## solid In2(C4H10N2O2)(Me)4 (C4H10N2O2 has SMILES CN([O-])CCN(C)[O-]), molecular crystal, space group Pbcn, 4 formula units per primitive cell, hypothetical packing copied from the Ga analogue
r²SCAN-D4//rev-vdW-DF2 results
remark: the same calculation in rev-vdW-DF2 missed its lab check on differences between like compounds; the real compound may be bridged, and far less volatile
energy of sublimation in the static-lattice approximation: 102.9 kJ mol⁻¹
estimated sublimation enthalpy ΔH_sub at 298 K (static ΔE_sub − 2RT): 97.9 kJ mol⁻¹
D4 dispersion contribution to the static sublimation energy: 58.7 kJ mol⁻¹

## the sublimation 1/2 Ga2(C8H18As)2(Et)4(s) → GaAsC12H28(g) (C8H18As has SMILES CC(C)(C)[As-]C(C)(C)C), molecular crystal, space group P2/c, 2 formula units per primitive cell, hypothetical packing copied from the In analogue
PBE0-D4//rev-vdW-DF2 results
remark: the same calculation in rev-vdW-DF2 missed its lab check on differences between like compounds
energy of sublimation in the static-lattice approximation: 158.9 kJ mol⁻¹
enthalpy of sublimation at 298 K: 152.0 kJ mol⁻¹

## solid Rh(C5H4NO2)(CO)2 (C5H4NO2 has SMILES O=c1ccccn1[O-]), molecular crystal, sp. gr. P21/c, Z(primitive) = 4
r²SCAN+rVV10//rev-vdW-DF2 results
remark: the same calculation in rev-vdW-DF2 missed its lab check on differences between like compounds
energy of sublimation in the static-lattice approximation: 118.8 kJ mol⁻¹
estimated sublimation enthalpy ΔH_sub at 298 K (static ΔE_sub − 2RT): 113.9 kJ mol⁻¹

## the sublimation Ga2(C7H17N2)2Cl2H2(s) → Ga2(C7H17N2)2Cl2H2(g) (C7H17N2 has SMILES CN(C)CC(C)(C)C[NH-]), molecular crystal, space group P21/c, 2 formula units per primitive cell
rev-vdW-DF2 results
remark: this method missed its lab check on differences between like compounds; this functional's sublimation energies depend on the pseudopotentials
energy of sublimation in the static-lattice approximation: 153.0 kJ mol⁻¹
estimated sublimation enthalpy ΔH_sub at 298 K (static ΔE_sub − 2RT): 148.1 kJ mol⁻¹
negative of the intermolecular contribution to the lattice energy (−U_inter): 156.7 kJ mol⁻¹
negative of the monomer deformation energy in the crystal (−E_def): -3.7 kJ mol⁻¹

## solid Zr(C6H7N2)2(NMe2)2 (C6H7N2 has SMILES CN=c1cccc[n-]1), molecular crystal, space group Fdd2, 2 formula units per primitive cell, hypothetical packing copied from the Ti analogue
r²SCAN+rVV10//rev-vdW-DF2 results
remark: the same calculation in rev-vdW-DF2 missed its lab check on differences between like compounds
energy of sublimation in the static-lattice approximation: 137.2 kJ mol⁻¹
estimated sublimation enthalpy ΔH_sub at 298 K (static ΔE_sub − 2RT): 132.3 kJ mol⁻¹

## the sublimation Cu2(C10H21N2O)2(s) → Cu2(C10H21N2O)2(g) (C10H21N2O has SMILES CC(C)N=C([N-]C(C)C)OC(C)C), molecular crystal, space group P21/c, 4 formula units per primitive cell, an ordered model of a disordered crystal
r²SCAN-D4//rev-vdW-DF2 results
remark: the same calculation in rev-vdW-DF2 missed its lab check on differences between like compounds
energy of sublimation in the static-lattice approximation: 133.8 kJ mol⁻¹
estimated sublimation enthalpy ΔH_sub at 298 K (static ΔE_sub − 2RT): 128.8 kJ mol⁻¹
D4 dispersion contribution to the static sublimation energy: 95.5 kJ mol⁻¹

## solid C4H14N2Si2 (SMILES CN(C)N1[SiH2]CC[SiH2]1), molecular crystal, sp. gr. P21/c, Z(primitive) = 4
r²SCAN-D4//rev-vdW-DF2 results
remark: the same calculation in rev-vdW-DF2 missed its lab check on differences between like compounds
energy of sublimation in the static-lattice approximation: 68.8 kJ mol⁻¹
enthalpy of sublimation at 298 K: 64.1 kJ mol⁻¹
D4 dispersion contribution to the static sublimation energy: 43.2 kJ mol⁻¹

## solid Hf(C7H7)(C5H4Me) (C7H7 has SMILES C1=CC=C[CH-]C=C1), molecular crystal, space group P21/c, 4 formula units per primitive cell, hypothetical packing copied from the Zr analogue
PBE0-D4//rev-vdW-DF2 results
remark: the same calculation in rev-vdW-DF2 missed its lab check on differences between like compounds
energy of sublimation in the static-lattice approximation: 92.5 kJ mol⁻¹
estimated sublimation enthalpy ΔH_sub at 298 K (static ΔE_sub − 2RT): 87.5 kJ mol⁻¹
D4 dispersion contribution to the static sublimation energy: 91.9 kJ mol⁻¹